First-principles data

orthorhombic TiSi₂ (Cmcm, orthorhombic), Crᵢ migration, axes a < c < b by r²SCAN (remark: not checked against measurements) => migration barrier (within the (010) plane) 3.13 eV, upper bound on the migration barrier (in all three dimensions) 4.02 eV, solution energy at the highest saddle (against bulk Cr) 5.22 eV
clean Ta(110), reaction Et* → CH2=CH2* + H* (ligand's decomposition on a metal; following C2H6 → Et* + H), slab model with a 1.23 nm² lateral cell by transition-state theory on r2SCAN+rVV10 => log10 of the rate constant of crossing the barrier in s⁻¹ (100 °C) 10.5, log10 of the rate constant of crossing the barrier in s⁻¹ (200 °C) 11.1, log10 of the rate constant of crossing the barrier in s⁻¹ (300 °C) 11.5, log10 of the rate constant of crossing the barrier in s⁻¹ (400 °C) 11.7
(0001)-oriented beta-Si₃N₄ with surface concentrations of 6.0 NH₂/nm2 and 6.0 NH/nm2, reaction N-H* + TiF4 → N-TiF3* + HF (first ligand exchange), simulation box cross-sectional area: 1.50 nm2 by HSE06-D3(BJ)//r2SCAN+rVV10 with a CCSD(T) cluster correction (remark: not checked against measurements) => adsorption energy before reaction (negative if bound) -1.33 eV, reaction energy (from the separated reactants to the separated products) 0.16 eV, reaction energy (from the separated reactants to the adsorbed products, before desorption) 0.09 eV, desorption energy of the gaseous product 0.06 eV
adsorbate-free Ge(100) with buckled Ge-Ge dimers in a p(2×2) arrangement, Cl atom (bonded to Ge of the surface) of reacted PCl3 (split into Cl2P (on Ge) and Cl (on Ge)), adsorbed at a surface density of 0.78 × 10¹⁴ per cm² by PBEsol ΔSCF on r2SCAN+rVV10 geometries (remark: its lab check passed, but had no case like this; other products may be lower) => core-level Cl 2p3/2 binding energy (from the vacuum level of the adsorbate-free surface, calibrated to one measured line) 203.08 eV
glassy GeSe, reaction Ge-Se + HCl → Ge-Cl + H-Se of one molecule with one Ge-Se bond, at one 2.43 Å bond picked as typical, with the attacked Ge bonded to 2 Se and 1 Ge, and the leaving Se to 2 Ge at an angle of 104° to the bond, at the transition state by r2SCAN+rVV10 (remark: a learned potential made the glass; the attacked bond doesn't fully break) => Bader charge of the attacked Ge 0.60 e, Bader charge of the leaving Se -0.56 e, Bader charge of the molecule's Cl -0.59 e, Bader charge of the transferred H 0.22 e
wurtzite AlN (P6₃mc, hexagonal), carbon atom occupying an aluminum lattice site (C_{Al}), net magnetization 1 μB (q = +2), 0 μB (q = +1) by HISS (remark: such values missed their lab check) => vertical emission energy if radiative (electron capture at charge +2) 4.26 eV, vertical photoionization energy (hole release from charge +2) 2.36 eV
Si(111), with one H on each top Si atom, etch step (*Si)3Si(CH3) + H2O(g) → (*Si)2Si(CH3)(OH) + *SiH (H2O breaking the Si-Si back bond), 1.15 nm² cell by RPBE//r2SCAN+rVV10 (remark: not checked against measurements) => adsorption energy before reaction (negative if bound) 0.03 eV, reaction energy (from the separated reactants to the product) 0.86 eV
gas-phase reaction In(SiCl3)Cl2 → InCl2 + SiCl3 by a collision-limit estimate on r2SCAN-D4//PBE0-D3(BJ) (remark: not checked against measurements) => log10 of an upper bound on the high-pressure rate constant in s⁻¹ (300 °C) -1.0, log10 of an upper bound on the high-pressure rate constant in s⁻¹ (400 °C) 2.0
HfO₂(1̄11) (monoclinic, hydroxylated, terminal OH 2.3/nm², bridging OH 2.3/nm²), band of the Ru-O stretch of OH bonded to Hf and Ru (mixed with the bend of OH bonded to Hf and Ru; one mode per cell) at the reacting site after the step O-H* + Ru(EtCp)(dmpd) → O-Ru(EtCp)* + Hdmpd (dmpd = 2,4-dimethylpentadienyl), computational cell 1.3 nm² in area by GGA-PBEsol (remark: such values missed their lab check in r2SCAN+rVV10; the product may have lower forms; less sure, as it couples to atoms that were held) => harmonic wavenumber 493 cm-1
reaction Ir(MeCp)(chd)* → Ir(cyclo[C(CH2)CHCHCHCH])(chd)* + H* on Ir(211) precovered with 1.6 (MeCp) per nm², 1.82 nm² cell, chd: 1,3-cyclohexadiene by harmonic transition-state theory on RPBE//rev-vdW-DF2 (remark: may be too fast, as any rise to the separated fragments isn't counted) => log10 of the reaction probability per collision from the gas (300 °C, if the layer doesn't block it) -17.6
Ru (P6₃/mmc, hexagonal), ordered alloy with antimony at a site fraction x = 1/16 on the ruthenium sublattice, charge-neutral Ru₁₅Sb cell with P6̄m2 symmetry, under [0001] uniaxial tensile stress, remaining stresses zero by r²SCAN (remark: not checked against measurements; run without spin, though a magnetic state lies lower at the highest stress; earlier instabilities weren't tested; the pure host has one before its peak) => ideal tensile strength (first peak of the true stress) 33.4 GPa, engineering tensile strain at the peak stress 10.9 %, change in the ideal tensile strength from the pure host's -26.6 %
neutral aqueous hydrolysis of Sn(OH)–OSnOH (a cluster mimicking SnO) at the Sn–O bond, microsolvated by 3 additional waters, hydrolysis in pure water by PBE0-D3(BJ)/SMD//B3LYP-D4 (remark: this method missed its lab check; no saddle was found, so a constrained structure stands in for it; includes the metal's uptake of water; the metal may hold too few waters; forms with a further bridge, which can be much lower, were left out) => Gibbs energy of the transition state relative to the separated reactants (Sn-O breaks, 25 °C) -51.6 kJ/mol
complex of hydrogen with silicon-site phosphorus close to where Al₂O₃ meets (001)-oriented Si, 3.2 Å beneath the top (001) surface of Si in contact with Al₂O₃, interface 1 by HISS (remark: one site in one model; includes a wider rearrangement of the stack; not checked against measurements) => binding energy (positive if bound) relative to a free H atom (charge +1 before and after) 0.92 eV
bare (101) surface of anatase TiO₂, reaction AlMe3 → AlMe2* + Me* (dissociative adsorption), simulation box cross-sectional area: 1.16 nm2 by r2SCAN+rVV10 => highest occupied level of the slab (before the step, relative to vacuum) -7.85 eV, lowest unoccupied level of the slab (before the step, relative to vacuum) -4.97 eV, change in the cell's outward dipole (at the transition state, from the surface before the step) 0.20 e Å
alpha-Al₂O₃ (R3̄c, rhombohedral), cadmium atom occupying an aluminum lattice site (Cd_{Al}), charge +1, spin 1, about C3 symmetry, nucleus: O with 4 Al at 1.85 to 2.00 Å, 3.81 Å from the atom with the most spin, mean of 3 alike by HSE => principal ¹⁷O hyperfine value (smallest in size) -0.28 MHz, principal ¹⁷O hyperfine value (middle in size) -0.39 MHz, principal ¹⁷O hyperfine value (largest in size) -8.75 MHz, core-polarization part of the isotropic ¹⁷O hyperfine coupling 2.27 MHz
hydroxylated wurtzite ZnO(101̄0) with 3.0 terminal OH, 3.0 bridging OH and 3.0 H₂O per nm², Cl atom (in BCl2; bonded to B; accepting an H bond from O; one of 2 alike) of the adsorbed product of the step O-H* + BCl3 → O-BCl2* + HCl, adsorbed at a surface density of 0.75 × 10¹⁴ per cm² by HSE06 ΔSCF on r2SCAN+rVV10 geometries (remark: not checked against measurements; the product may have lower forms) => core-level Cl 2p3/2 binding-energy shift (relative to Cl bonded to B in gaseous BCl3) -3.14 eV
aqueous cleavage of the Si-C bond of Si(OH)F2-CH2SiH3 (a cluster model of SiC or SiCO) by OH⁻ with N(CH3)4⁺, 3 additional explicit water molecules, 1 M preassociated etchant, associative pathway by ωB97M-V/SMD//B3LYP-D4 (remark: this method missed its lab check) => Gibbs energy of the reactant complex relative to the separated reactants (25 °C) -35.0 kJ/mol, Gibbs energy of the first transition state relative to the separated reactants (Si-O forms and 2 H transfers, 25 °C) 23.5 kJ/mol, Gibbs energy of the intermediate relative to the separated reactants (adduct, 25 °C) -42.0 kJ/mol, Gibbs energy of the second transition state relative to the separated reactants (Si-C breaks and H transfer, 25 °C) 84.9 kJ/mol, Gibbs energy of the product complex relative to the separated reactants (25 °C) -138.4 kJ/mol
zinc-blende GaP (F-43m), Ga-site Tc, charge -1, spin 1/2, about C3v symmetry, nucleus: Ga with 4 P at 2.34 to 2.37 Å, 3.93 Å from the atom with the most spin, mean of 3 alike by DD-PBE0 on HSE06 geometries => net spin on the atom (in its Voronoi cell) 0.035 electrons
amorphous In-Ga-Zn oxide (In:Ga:Zn = 1:4:1), Ga atom (bonded to 4 O; to 5 O without the defect; 2.04 Å from the defect) at an O vacancy holding one H (charge +1; as H on metal; the missing O was bonded to 1 In and 2 Ga; nearest metals Ga at 2.0 Å, In at 2.1 Å, Ga at 2.2 Å, Ga at 3.1 Å and In at 3.6 Å) by r²SCAN (remark: such values missed their lab check; a learned potential made the glass) => quadrupole coupling C_Q of ⁷¹Ga -24.0 MHz, field-gradient asymmetry η 0.10
Si₄₀O₄₀N₁₈C₁₀H₁₄ model of amorphous SiOCN with 11 at.% hydrogen, reaction Si-O + H2S → Si-SH + H-O of one molecule with one Si-O bond, min. found across such bonds by rev-vdW-DF2 on r2SCAN+rVV10 geometries (remark: the same calculation in r2SCAN+rVV10 missed its lab check on reaction energies; the glass is a bond-switching model) => reaction energy (from the free gas and the empty glass, negative if favourable) 0.02 eV
uncovered (110) surface of GeO₂ with the rutile structure, ordered monolayer of the carboxylic acid C11H5F17O2 (R-COOH → RCOO* + H*, R = 1H,1H,2H,2H-perfluorodecyl, H* on a surface anion), molecular coverage 2.8 nm⁻², 1 per periodic cell by r2SCAN+rVV10 on rev-vdW-DF2 geometries (remark: not checked against measurements; sensitive to the slab's thickness) => reaction energy per molecule (from the uncoated surface and the gas, negative if favourable) -3.30 eV
SiO₂-covered Si₃N₄, Si atom (bonded to 3 N at 1.67 to 1.70 Å and 1 Se at 2.72 Å; bonded to the added Se; 5.8 Å into the amorphous Si3N4 from the other interface) at an N dangling bond (backed by two Si) with Se in place of the N (charge +2; 5.3 Å into the amorphous Si3N4 from the interface) in a stack by PBEsol ΔSCF on HSE06 geometries (remark: atoms' shifts narrowly missed their lab check; one small model of the interface; the frozen core made Si's shifts 12% too large in test molecules) => core-level Si 2p binding-energy shift (relative to the same atom without the defect) 1.25 eV, initial-state part of the Si 2p shift (relative to the same atom without the defect) 1.70 eV, final-state (screening) part of the Si 2p shift (relative to the same atom without the defect) -0.45 eV
amorphous indium gallium zinc oxide with an atomic ratio of In:Ga:Zn = 1:1:4, O atom (bonded to 1 In, 1 Ga and 2 Zn; 2.80 Å from the defect) at interstitial H (charge -1; as H on metal; nearest metals In at 1.8 Å, In at 2.1 Å, Zn at 2.2 Å, Zn at 2.4 Å and Zn at 3.2 Å) by LAK on r2SCAN geometries (remark: such values missed their lab check; a learned potential made the glass; usually not the lowest form at this charge) => quadrupole coupling C_Q of ¹⁷O 2.67 MHz
self-trapped holes (a peroxide at charge +2) in amorphous In-Ga-Zn oxide (In:Ga:Zn = 4:1:1), on atoms within a few Å of an O site at the top of the valence band, originally bonded to Ga at 1.83 Å, Zn at 1.94 Å, Zn at 2.10 Å, In at 2.17 Å by r²SCAN (remark: a learned potential made the glass; not checked against measurements, and a related check on crystals missed; a single hole may be bound too weakly; one site in one model; the holes would rather be in the valence band) => transition level below conduction band (+1/0) 1.32 eV, transition level above valence band (+1/0) -0.17 eV